Within r2SCAN meta-GGA, trigonal TlCdInBr6 in #149 is found to have a V/N of 35 Å³/atom.
cubic SrHe2TiF6 in #225 was studied in r2SCAN meta-GGA (remark: doubtful), where its conduction-band effective mass equals 5.35 m₀.